Computed values

r2SCAN+rVV10 predicts that TiZrHfTe5S (P1) (remark: doubtful: it includes the strain energy of another functional's geometry) has a HfZrTiS6–HfZrTiTe6 mixing energy (R3 endmembers as reference) of 8.997 meV per atom.